Compound, Space group, Functional, Result
Bi1 Cl1 I5 In2 K1, P1, HISS, calculated min. direct gap 3.111 eV; hole effective mass (harmonic mean over directions) 1.751 m0; Hill-averaged shear modulus GH 2.21 GPa; VRH-averaged elastic modulus E 6.18 GPa; Poisson's ratio (Voigt–Reuss–Hill average) 0.398; isotropic aggregate VP 1.766 km s⁻¹
Bi1 Ga1 Te3, Cmc21, HSE06+D3(BJ), calculated min. direct gap 1.284 eV; hole effective mass (harmonic mean over directions) 0.457 m0
Ga2Al2As3Bi, Cmm2, r2SCAN, calculated min. direct gap 0.443 eV
Cs1 H4 N2 Rb1, Pm, PBEsol, calculated min. direct gap 1.966 eV